First-principles data

1. Ta2O5 (I4/mmm): BLYP enthalpy of formation -2.99 eV atom⁻¹ [measured: Ta2O5 (β, orthorhombic): formation enthalpy = -2047.3 kJ/mol]
2. Pb3Nb2O8 (C2): r2SCAN enthalpy of formation -2.18 eV atom⁻¹
3. Ge2SiN4 (Pm): PET-OMat-S (machine-learned potential) enthalpy of formation -0.44 eV atom⁻¹
4. ordered PbS0.5Se0.5 (R-3m): PBE enthalpy of formation -0.55 eV atom⁻¹
5. VMoGeSi3 (Amm2): r2SCAN enthalpy of formation -0.32 eV atom⁻¹
6. FeZrN2Cl (F222): SevenNet-l3i5 (machine-learned potential) enthalpy of formation -0.58 eV atom⁻¹
7. Cs2CuF4 (I4/mmm): PBEsol (remark: doubtful: it includes the strain energy of another functional's geometry) enthalpy of formation -2.26 eV atom⁻¹
8. zincblende GaAs: PBE enthalpy of formation -0.35 eV atom⁻¹ [measured: formation enthalpy = -17 kcal/mol (298 K)]
9. Nb4Pd3P8 (P-4m2): BLYP (remark: doubtful: it includes the strain energy of another functional's geometry) enthalpy of formation -0.32 eV atom⁻¹
10. Ge6SSe3Te2 (Cm): PBEsol enthalpy of formation -0.19 eV atom⁻¹
11. PbCaHf2O6 (P4/mmm): PBE (remark: doubtful: it includes the strain energy of another functional's geometry) enthalpy of formation -2.94 eV atom⁻¹
12. RuNiGeSi (Pm): PBE enthalpy of formation -0.42 eV atom⁻¹
13. ZrTi3V2N6 (Pmm2): PET-MAD-S 1.6 (machine-learned potential) enthalpy of formation -1.68 eV atom⁻¹
14. NiPtCu6 (Fm-3m): PBE enthalpy of formation -0.05 eV atom⁻¹
15. BaFCl (P4/nmm): SevenNet-l3i5 (machine-learned potential) enthalpy of formation -3.31 eV atom⁻¹
16. ZrMoN2 (P4/mmm): PET-OMAD-S (machine-learned potential) enthalpy of formation -1.10 eV atom⁻¹
17. IrNiCu (Fmm2): optB88-vdW (remark: doubtful: it includes the strain energy of another functional's geometry) enthalpy of formation 0.19 eV atom⁻¹
18. SnC7 (Cm): PBEsol enthalpy of formation 0.71 eV atom⁻¹
19. LaAg2 (P6/mmm): SCAN (remark: doubtful: it includes the strain energy of another functional's geometry) enthalpy of formation -0.33 eV atom⁻¹
20. Hg3S2Se (P-3m1): r2SCAN (remark: doubtful: it includes the strain energy of another functional's geometry) enthalpy of formation -0.05 eV atom⁻¹
21. Cd2Nb2O7 (Fd-3m): PBEsol enthalpy of formation -2.19 eV atom⁻¹
22. ordered NbAs0.5P0.5 (Imm2): PET-OMat-S (machine-learned potential) enthalpy of formation -0.82 eV atom⁻¹
23. ε-GaTe: rev-vdW-DF2 enthalpy of formation -0.32 eV atom⁻¹ [measured: GaTe (C2/m): formation enthalpy = -78 kJ/mol (298 K, calorimetry)]
24. Cd3MgCo2O6 (P31m): r2SCAN+rVV10 (remark: not the ground state) enthalpy of formation -1.39 eV atom⁻¹
25. Nb6CN5 (C2/m): PBEsol enthalpy of formation -1.14 eV atom⁻¹
26. PtPdSe4 (P2/m): LDA (remark: doubtful: it includes the strain energy of another functional's geometry) enthalpy of formation -0.36 eV atom⁻¹
27. CdSiO3 (R-3c): rSCAN enthalpy of formation -2.14 eV atom⁻¹ [measured: CdSiO3 (phase not stated): formation enthalpy = -271.06 kcal/mol (298 K)]
28. BiRu2AlO6 (R3): LDA (remark: doubtful: it includes the strain energy of another functional's geometry) enthalpy of formation -1.65 eV atom⁻¹
29. rock-salt ZrS (Fm-3m): LDA (remark: doubtful: it includes the strain energy of another functional's geometry) enthalpy of formation -1.70 eV atom⁻¹
30. AlGa3N2Sb2 (Cm): PBEsol enthalpy of formation -0.10 eV atom⁻¹
31. KTiO3 (P4mm): r2SCAN (remark: doubtful: it includes the strain energy of another functional's geometry) enthalpy of formation -2.45 eV atom⁻¹
32. InCrF5 (Cmcm): PBE+U enthalpy of formation -2.78 eV atom⁻¹